Computed values

1. CaS (100) (Fm-3m) with a Th3N4 (0001) (R-3m) overlayer: r2SCAN+rVV10 separation work 0.714 J/m2, shortest nearest-neighbour distance across the interface 2.56 Å, interface dipole potential 0.301 eV
2. PdCoO2 (0001) (R-3m) with a Li (110) (Im-3m) overlayer, fit 4: r2SCAN+rVV10 separation work 5.27 J/m2, shortest nearest-neighbour distance across the interface 1.90 Å, contact potential difference (CPD) -4.58 eV
3. Ti2GaN (0001) (P63/mmc) with an YSe (100) (Fm-3m) overlayer: r2SCAN+rVV10 separation work 2.18 J/m2, shortest nearest-neighbour distance across the interface 2.63 Å, contact potential difference (CPD) -2.10 eV
4. Fm-3m Na2Te(110) on P31c Ge3N4(10-10): r2SCAN+rVV10 separation work 1.21 J/m2, shortest nearest-neighbour distance across the interface 2.13 Å, interface dipole potential -1.04 eV
5. CuGaS2 (110) (I-42d) with a CaPtO3 (110) (Cmcm) overlayer: r2SCAN+rVV10 separation work 1.74 J/m2, shortest nearest-neighbour distance across the interface 1.92 Å, interface dipole potential -0.269 eV
6. Cu2HgGeS4 (001) (I-42m) with an In2S3 (001) (I41/amd) overlayer: r2SCAN+rVV10 separation work 0.634 J/m2, shortest nearest-neighbour distance across the interface 2.37 Å, interface dipole potential 0.252 eV
7. ZrGe (010) (Pnma) with a Sn (101) (I41/amd) overlayer, fit 2: r2SCAN+rVV10 separation work 1.68 J/m2, shortest nearest-neighbour distance across the interface 2.75 Å, contact potential difference (CPD) 0.551 eV
8. P41212 Ti5Si4(001) on P42/mnm MgTa2O6(100): r2SCAN+rVV10 (remark: this method failed a lab check: work of separation) separation work 1.95 J/m2
9. SnO (001) (P4/nmm) with a BiGaO3 (001) (Pcca) overlayer: r2SCAN+rVV10 separation work 0.509 J/m2, shortest nearest-neighbour distance across the interface 2.67 Å, interface dipole potential 0.279 eV
10. ZnCN2 (110) (I-42d) with an OsAs2 (010) (Pnnm) overlayer, fit 2: r2SCAN+rVV10 separation work 0.559 J/m2, shortest nearest-neighbour distance across the interface 1.98 Å, interface dipole potential -0.544 eV
11. FeF2 (001) (P42/mnm) with a WC (10-10) (P-6m2) overlayer: r2SCAN+rVV10 (remark: this method failed a lab check: work of separation) separation work 1.57 J/m2
12. PtO2 (100) (Pnnm) with a ZrO2 (100) (P42/nmc) overlayer, fit 2: r2SCAN+rVV10 separation work 2.21 J/m2, shortest nearest-neighbour distance across the interface 1.98 Å, interface dipole potential -2.83 eV
13. SrF2 (111) (Fm-3m) with a ZrGeTe4 (010) (Cmc21) overlayer, fit 2: r2SCAN+rVV10 separation work 0.170 J/m2, shortest nearest-neighbour distance across the interface 2.95 Å, interface dipole potential 0.000329 eV
14. Au (111) (Fm-3m) with a ScNi2 (111) (Fd-3m) overlayer: r2SCAN+rVV10 separation work 3.55 J/m2, shortest nearest-neighbour distance across the interface 2.67 Å, contact potential difference (CPD) -1.51 eV
15. NbN (10-11) (P-6m2) with a Bi3Se4 (0001) (R-3m) overlayer: r2SCAN+rVV10 separation work 2.67 J/m2, shortest nearest-neighbour distance across the interface 2.61 Å, contact potential difference (CPD) 1.23 eV
16. AlInAs2 (100) (P-4m2) [zincblende (110)] with a Ba2ZrS4 (001) (I4/mmm) overlayer, fit 3: r2SCAN+rVV10 separation work 0.526 J/m2, shortest nearest-neighbour distance across the interface 2.30 Å, interface dipole potential -2.13 eV